First-principles data

- TaSe4Cl6 [P-1]: r2SCAN+rVV10 n-type DOS effective mass 3.3 m0, effective density of states for electrons at T = 300 K 1.5e+20 cm⁻³, energy offset of the next same-spin conduction band 0.07 eV, hole effective mass 6.3 m0, density-of-states mass md* for holes 5.0 m0, Nv at 300 K 2.8e+20 cm⁻³
- Zn deposited on CdS(10-10): r2SCAN meta-GGA interfacial energy γ 0.05 J/m²
- BeAlSiO4(OH) [P21/c], at 300 K: r2SCAN meta-GGA four-phonon percentage of the total scattering rate of heat-carrying phonons 3, wave-like tunneling share of κL in percent 2
- AuRhS2 [C2/c], 197Au Mössbauer effect: r2SCAN meta-GGA quadrupole splitting (QS) at the Au site -4.10 mm/s, electric field gradient Vzz at Au -38.5 ×10²¹ V/m², Au quadrupolar asymmetry parameter ηQ 0.17
- TiNb6Mn2 [C2/m]: r2SCAN meta-GGA E_above_hull 79 meV/atom
- SrRuIrSi2 [I-4m2]: r2SCAN meta-GGA electric field gradient Vzz at Ru 3.83 ×10²¹ V/m²
- LaCuTeS [P21/c], Gd_La, in the growth that favours it most: r2SCAN with HSE06 band edges formation energy (charge 0, Fermi level at VBM) 0.09 eV
- Ti4NbMn5 [P4/mmm]: r2SCAN+SOC MAE per unit volume -0.22 MJ/m³, magnetocrystalline anisotropy (MCA) -0.064 meV per magnetic atom
- CrPa2O7 [R-3m]: r2SCAN meta-GGA TC 198 K, magnetic ordering temperature in the mean-field approximation 314 K, paramagnetic Curie–Weiss temperature 314 K, magnon bandwidth 106 meV, spin-wave stiffness 121 meV Å², exchange stiffness 0.80 pJ/m
- wurtzite-stannite Cu2MnSiSe4, V_Si⁰, Si-rich: r2SCAN meta-GGA (remark: ends as Mn on Si's site beside a vacancy of Mn) E_f 2.02 eV
- Mg3Ni2AuIn3 [P-62m], 197Au Mössbauer effect: r2SCAN meta-GGA quadrupole splitting (QS) at the Au site 1.85 mm/s, electric field gradient Vzz at Au 17.5 ×10²¹ V/m², Au quadrupolar asymmetry parameter ηQ 0.00
- MgMn3F8 [Pm-3m]: r2SCAN+SOC MAE per unit volume 0.015 MJ/m³
- orthorhombic Y2W3O12 [Pbcn], interstitial Y: r2SCAN with HSE06 band edges (remark: further charges may be stable) (2+/0) transition level above the valence band 4.83 eV, (2+/0) transition level below the conduction band 1.33 eV
- Sc2HfNiIr2Al3 [Amm2]: r2SCAN meta-GGA Hf quadrupolar coupling magnitude 1062 MHz, Hf NQR frequency ν_NQR (highest line) 210 MHz
- Ba4RhAu2 [C2/m], 197Au Mössbauer spectrum: r2SCAN meta-GGA quadrupole splitting (QS) at the Au site -0.41 mm/s, electric field gradient Vzz at Au -3.74 ×10²¹ V/m², Au quadrupolar asymmetry parameter ηQ 0.46
- CoNi2B [Cmcm]: r2SCAN+SOC MAE per unit volume 0.040 MJ/m³, magnetocrystalline anisotropy (MCA) 0.0092 meV per magnetic atom
- Y2NiP [P21/m]: r2SCAN meta-GGA magnetic moment per atom 0.00 μ_B/atom
- AuTa2S6 [C2/m]: r2SCAN+rVV10 electric field gradient Vzz at Au 14.9 ×10²¹ V/m², Au quadrupolar asymmetry parameter ηQ 0.21, Au quadrupolar coupling magnitude 197 MHz, Au NQR frequency ν_NQR (highest line) 99.2 MHz
- Bi2S6O21 [P-1], Ho_Bi, site 2i at 0.34 0.41 0.72, in the growth that favours it most: r2SCAN+rVV10 with HSE06 band edges (remark: Its formation energy is below zero at every Fermi level, so either the crystal takes up this defect in bulk, or a competing phase that would limit it isn't listed) midgap formation energy -0.76 eV
- Ti4CrCo3 [P4/mmm]: r2SCAN+SOC MAE per unit volume -0.090 MJ/m³, magnetocrystalline anisotropy (MCA) -0.015 meV per magnetic atom
- Fr2AgAuCl6 [I4/mmm]: r2SCAN+rVV10 shifted to the HSE06 gap n at 589 nm 1.92
- CaC2-III [C2/m], free holes: HSE06+SOC Seebeck coefficient at 900 K and a carrier concentration of 1e+18 cm⁻³ 872 μV/K, Seebeck coefficient at 900 K and a carrier concentration of 1e+19 cm⁻³ 673 μV/K, Seebeck coefficient at 900 K and a carrier concentration of 1e+20 cm⁻³ 475 μV/K, Seebeck coefficient at 900 K and a carrier concentration of 1e+21 cm⁻³ 277 μV/K
- CrFe2Pd9 [P4/mmm]: r2SCAN+SOC mL(Cr) with spins along the c direction 0.011 μ_B, mL(Fe) with spins along the c direction 0.068 μ_B, m_orb(Cr) for M ∥ a 0.021 μ_B
- FePd13 [C2/m]: r2SCAN+SOC MAE per unit volume 0.81 MJ/m³, magnetocrystalline anisotropy (MCA) 1.1 meV per magnetic atom, magnetic anisotropy field HK 4.6 T, dimensionless magnetic hardness (κ) 2.30, upper limit of the energy product 38 kJ/m³
- FeAlSi [I4mm]: r2SCAN+SOC mL(Fe) with spins along the c direction 0.014 μ_B, m_orb(Fe) for M ∥ a 0.013 μ_B
- BaZrP [P4/nmm]: r2SCAN+rVV10 partial DOS of Zr 4d states at EF per eV and Zr atom 0.76
- wolframite-type InVO4 [P2/c], Si on V's site, in the growth that favours it most: r2SCAN with HSE06 band edges midgap formation energy 1.90 eV
- In0.75Ga0.25As0.375Sb0.625/Al0.9375Ga0.0625Sb on GaSb(110): HSE06+SOC calculated energy gap of In0.75Ga0.25As0.375Sb0.625 0.147 eV
- Mn4CoIrSi2 [P-4m2], 193Ir Mössbauer spectrum: r2SCAN meta-GGA quadrupole splitting (QS) at the Ir site -0.90 mm/s, electric field gradient Vzz at Ir -5.84 ×10²¹ V/m², Ir quadrupolar asymmetry parameter ηQ 0.00
- HfTiO4 [P2/c], Cr on Hf's site, in the growth that favours it most: r2SCAN with HSE06 band edges (remark: further charges may be stable) midgap formation energy 1.08 eV
- SrPtSb2 [Cmcm]: r2SCAN+rVV10 electric field gradient Vzz at Pt 6.37 ×10²¹ V/m², Pt quadrupolar asymmetry parameter ηQ 0.02
- Ba2IrS [P21/m]: r2SCAN+rVV10 electric field gradient Vzz at Ir 4.06 ×10²¹ V/m², Ir quadrupolar asymmetry parameter ηQ 0.90, Ir quadrupolar coupling magnitude 80.1 MHz, Ir NQR frequency ν_NQR (highest line) 45.2 MHz